Calculated properties

- (010)-oriented C54 TiGe2 surface, slab thickness = 13.0 Å: PET-OMAD-S (machine-learned potential) specific surface energy 1.6 J m-2
- YSc3AlN5 [Imm2], carbon substituting for nitrogen (site 2 of 5), 10% C doping: AM05 (remark: doubtful) total spin magnetic moment of the cell 0.439 μ_B, maximum local spin moment 0.244 μ_B
- PbSi3C3Sn [R3m]: optB88-vdW calculated energy band gap 0.0 eV
- SiO2, film, in (100) orientation,, ~8 Å thick, outermost O replaced by Se: PBE (remark: doubtful) DOS within ~0.2 eV of E_F 0.088 states/eV per atom
- MgCdSn2O6 [R3], neutral missing tin atom (site 2 of 2), calculated in a cell of 40 atoms: PBE+D3 calculated largest gap near E_F 1.273 eV, calculated E_LUMO − E_HOMO 0.000 eV
- Al2GaP2As [P3m1]: CHGNet 0.3.0+D3(BJ) (machine-learned potential) V/N 21 Å3/atom
- NiFe [Pmmn], (100) surface, 3.8 Å film: LDA work function Φ 4.2 eV
- InPN2 [P3m1], isolated sheet, 2L: PBE+D3(BJ) DOS within ~0.2 eV of E_F 0.213 states/eV per atom